Calculated properties

r²SCAN predicts that a neutral vacant Zn site (Va_Zn) in Ti₃ZnN₂ (space group No. 194) (48-atom cell) has a density of states within about 0.4 eV of the Fermi level of 0.545 states/eV per atom.
r²SCAN+rVV10 predicts that CrFeRh₄Ga₂ (space group No. 123) has a density of states within about 0.4 eV of the Fermi level of 0.450 states/eV per atom, a spin polarisation near the Fermi level of 46.95 % and a largest spin moment on one atom of 3.448 μB.
v2-sregTM gives a neutral vacant Mo site (Va_Mo) (site 2 of 4) in TiMo₇ (space group No. 10) (32-atom cell) a density of states within about 0.4 eV of the Fermi level of 0.730 states/eV per atom.
HISS predicts that Pd₄Cd₄Bi (space group No. 12) has a density of states within about 0.4 eV of the Fermi level of 0.277 states/eV per atom.
HSE06 gives ZrTaNi₂Ge₄ (space group No. 99) (remark: doubtful: a missing or small moment may come from starting with too little spin, or none) a density of states within about 0.4 eV of the Fermi level of 0.490 states/eV per atom.
r²SCAN+SOC predicts that a S-on-P substitution (S_P) in Y₂PTe (space group No. 160) (14.3% S) has a density of states within about 0.4 eV of the Fermi level of 0.418 states/eV per atom.
HSE06 gives Au (space group No. 229) a density of states within about 0.4 eV of the Fermi level of 0.232 states/eV per atom.
TASK gives SnCdSTe (space group No. 59) a density of states within about 0.4 eV of the Fermi level of 0.085 states/eV per atom.
AM05 predicts that the neutral O interstitial (Oᵢ) in Pt₂BiSb (space group No. 187) (32-atom cell) has a density of states within about 0.4 eV of the Fermi level of 0.490 states/eV per atom.
PBEsol predicts that Al substituting for Pt in Zr4PtCu (space group P4/mmm) (1 in 4) has a density of states within about 0.4 eV of the Fermi level of 0.788 states/eV per atom.
r²SCAN gives Cu₂GeTe₃ (space group No. 8) a density of states within about 0.4 eV of the Fermi level of 0.198 states/eV per atom.
r²SCAN gives an Al-on-Si substitution (Al_Si) (site 2 of 4) in Ba₂Mg₃Si₄ (space group No. 2) (1 in 16) a density of states within about 0.4 eV of the Fermi level of 0.231 states/eV per atom.
HSE06 gives LiY3 (space group P63/mmc) a density of states within about 0.4 eV of the Fermi level of 1.284 states/eV per atom.
MS0 gives Ca₂RuNiGe₂ (space group No. 115) a density of states within about 0.4 eV of the Fermi level of 0.538 states/eV per atom.
HSE06 gives Pd3Te4 (space group I41/amd) a density of states within about 0.4 eV of the Fermi level of 0.436 states/eV per atom.
PBEsol predicts that a S-on-Se substitution (S_Se) (next to 1 Mg and 3 Sc) in MgYSc₄Se₈ (space group No. 160) (1 in 16) has a density of states within about 0.4 eV of the Fermi level of 0.475 states/eV per atom.